{"formula": "Sn5Si7", "sg": "Cm", "xc": "r²SCAN", "calculated E_gap [eV]": 0.0}
{"formula": "LaYGaSi", "sg": "Amm2, No. 38", "xc": "HSE06", "calculated E_gap [eV]": 0.0}
{"formula": "NbRuIrMo", "sg": "Pmmm, No. 47", "xc": "HSE06", "calculated E_gap [eV]": 0.0}
{"formula": "Ti6C", "sg": "Cmmm", "case": "on the lattice of Ti6O", "xc": "HSE06", "calculated E_gap [eV]": 0.0}
{"formula": "Ta₂O₅ (tantala)", "sg": "C2/m, No. 12", "lab value": "Ta2O5 (phase not stated): band gap 3.9 eV", "xc": "rev-vdW-DF2", "calculated E_gap [eV]": 2.2}
{"formula": "Cd2CoSn", "sg": "P63/mmc", "xc": "HSE06", "calculated E_gap [eV]": 0.0}
{"formula": "Ba₂Zn₃Si", "sg": "P6̄m2, No. 187", "xc": "r²SCAN", "calculated E_gap [eV]": 0.0}
{"formula": "HfPdGe", "sg": "F-43m", "case": "on the lattice of TiPdGe", "xc": "GW (G₀W₀@PBE)", "calculated E_gap [eV]": 1.0}
{"formula": "MgYScHfO₆", "sg": "R3, No. 146", "case": "-3.6% biaxial (0001) strain at constant perpendicular cell length", "xc": "HSE06", "calculated E_gap [eV]": 6.4}
{"formula": "CoCu5", "sg": "Cmmm", "xc": "HSE06", "calculated E_gap [eV]": 0.0}
{"formula": "TiV₃C₂", "sg": "P3m1, No. 156", "xc": "HISS", "calculated E_gap [eV]": 0.0}
{"formula": "K₂ScInO₄", "sg": "P2/m, No. 10", "case": "with the lattice vectors of K₂TlInO₄", "xc": "GW (G₀W₀@HSE06)", "calculated E_gap [eV]": 4.7}